Calculated properties

PBEsol run on L10 PdNi (space group P4/mmm), (110) surface, 7.5 Å film finished: density of states within about 0.2 eV of the Fermi level = 1.678 states/eV per atom, spin polarisation near the Fermi level = -72.61 %, largest spin moment on one atom = 0.892 μB
PBEsol run on (100)-oriented YRh2Si2 surface (space group I4/mmm), 8.0 Å film (remark: doubtful) finished: density of states within about 0.2 eV of the Fermi level = 0.566 states/eV per atom
PBEsol run on (110)-oriented face-centered cubic Pd surface, 5.5 Å film (remark: doubtful: the average over energy may be far from the value at the Fermi level itself, and can even change the other way) finished: density of states within about 0.2 eV of the Fermi level = 2.302 states/eV per atom
r²SCAN run on (100)-oriented FeB-type HfSi surface, 6.8 Å film finished: density of states within about 0.2 eV of the Fermi level = 0.389 states/eV per atom
PBEsol run on (001)-oriented marcasite FeTe2 surface (space group Pnnm), 3.8 Å film (remark: doubtful) finished: density of states within about 0.2 eV of the Fermi level = 0.968 states/eV per atom
RPBE run on (001)-oriented δ-TiN surface, 6.4 Å film finished: density of states within about 0.2 eV of the Fermi level = 0.414 states/eV per atom
PBE run on TiSi2, (001) film, about 7 Å thick, with Al for the outermost Si finished: density of states within about 0.2 eV of the Fermi level = 0.821 states/eV per atom
LDA run on NbWS4 (space group Cm) finished: density of states within about 0.2 eV of the Fermi level = 0.461 states/eV per atom
PBEsol run on (110)-oriented SrPd2BiP surface (space group I4mm), 8.9 Å film (remark: doubtful: the cells may differ in a second way, such as a distortion that only some of them made, so their differences needn't come from the stated change) finished: density of states within about 0.2 eV of the Fermi level = 0.351 states/eV per atom
PBE run on AuNiPdSn (space group P3m1) finished: density of states within about 0.2 eV of the Fermi level = 0.492 states/eV per atom, mean Fermi velocity = 4.695 10⁵ m/s
LDA (VWN) run on ZrSnS4 (space group C2/m) finished: density of states within about 0.2 eV of the Fermi level = 0.125 states/eV per atom
LDA run on CuFeCl4 (space group C2/m), nanosheet, 2 layers finished: density of states within about 0.2 eV of the Fermi level = 0.611 states/eV per atom, spin polarisation near the Fermi level = -85.89 %, largest spin moment on one atom = 3.571 μB